DFT results

hydroxylated monoclinic ZrO2(001) surface (7.5 bridging OH/nm²), surface Zr atom (bonded to 6 O, and to N of the adsorbate; 1.0 Å below the adsorbate-free surface's top heavy atom) beside the adsorbed product of the step O-H* + Ta(NtBu)(NEt2)3 → O-Ta(NtBu)(NEt2)2* + HNEt2, adsorbed at an areal density of 0.93/nm²
functional: r2SCAN on r2SCAN+rVV10 geometries
remark: the product may have lower forms
Q_Bader of Zr (ground state): 2.64 e
Bader charge of Zr with the core hole (hole charge included): 2.65 e